Calculated properties

| Compound | Case | Method | Remark | Result |
|---|---|---|---|---|
| cubic SiC (3C, F-43m) with 3.12% of the carbon atoms replaced by selenium (1.5×10²¹ cm⁻³) | regularly spaced neutral dopants, constrained to the pristine r2SCAN cell, no SO coupling | TASK on r²SCAN geometries | the same calculation in HSE06 missed its lab check | optical mass for the same number of electrons added to the frozen bands of the undoped host 0.385 m0; unscreened Drude plasma frequency of the pure host with equivalent rigid-band electron doping 3.29 eV |
| HfS2(P-3m1):N_S 1.04%, 3.1×10²⁰ cm⁻³ | layered bulk, periodic dopants (q = 0), undoped r2SCAN+rVV10 cell, w/o SOC | LAK on r²SCAN+rVV10 geometries | the same calculation in HSE06 missed its lab check | optical effective mass of the undoped host at the same hole concentration in the rigid-band approximation 0.835 m0; unscreened ħω_p (undoped host, rigid bands, same hole concentration) 0.716 eV |
| BP (F-43m) with C on 3.12% of the P sites (1.3×10²¹ cm⁻³) | periodic array of neutral dopants, at the undoped r2SCAN lattice, no spin-orbit coupling | TASK on r²SCAN geometries | the same calculation in HSE06 missed its lab check | optical effective mass of the undoped host at the same hole concentration in the rigid-band approximation 0.374 m0; unscreened ħω_p (undoped host, rigid bands, same hole concentration) 2.22 eV |
| boron-doped Si3Ge (P-4m2) containing 3.8×10²⁰ cm⁻³ of substitutional B_Si (1.04% of that sublattice) | ordered alloy, neutral dopant array, 4 Si nearest neighbours, unrelaxed cell (undoped r2SCAN lattice), site symmetry -42m, SOC off | LAK on r²SCAN geometries | the same calculation in HSE06 missed its lab check; another form is close in energy, and other methods may prefer it | optical effective mass of the undoped host at the same hole concentration in the rigid-band approximation 0.340 m0; unscreened ħω_p (undoped host, rigid bands, same hole concentration) 1.24 eV |
| AlP (F-43m) with Se on 6.25% of the P sites (1.5×10²¹ cm⁻³) | periodic array of neutral dopants, at the undoped r2SCAN lattice, no spin-orbit coupling | HSE06 on r²SCAN geometries | this method missed its lab check | optical mass for the same number of electrons added to the frozen bands of the undoped host 0.444 m0; unscreened Drude plasma frequency of the pure host with equivalent rigid-band electron doping 2.17 eV |
| As-site-doped AlAs (F-43m) with 3.4×10²⁰ Te atoms per cm³ (1.56% of that sublattice) | regularly spaced neutral dopants, constrained to the pristine r2SCAN cell, no SO coupling | TASK on r²SCAN geometries | the same calculation in HSE06 missed its lab check | optical mass for the same number of electrons added to the frozen bands of the undoped host 0.361 m0; unscreened Drude plasma frequency of the pure host with equivalent rigid-band electron doping 1.14 eV |
| 3C-SiC (F-43m) with Se on 6.25% of the C sites (3.0×10²¹ cm⁻³) | periodic array of neutral dopants, at the undoped r2SCAN lattice, no spin-orbit coupling | HSE06 on r²SCAN geometries | this method missed its lab check | optical mass for the same number of electrons added to the frozen bands of the undoped host 0.452 m0; unscreened Drude plasma frequency of the pure host with equivalent rigid-band electron doping 4.29 eV |
| InAlP2 (P-4m2) with C on 1.56% of the P sites (3.4×10²⁰ cm⁻³) | ordered alloy, periodic array of neutral dopants, at the undoped r2SCAN lattice, no spin-orbit coupling | LAK on r²SCAN geometries | the same calculation in HSE06 missed its lab check | optical effective mass of the undoped host at the same hole concentration in the rigid-band approximation 0.636 m0; unscreened ħω_p (undoped host, rigid bands, same hole concentration) 0.859 eV |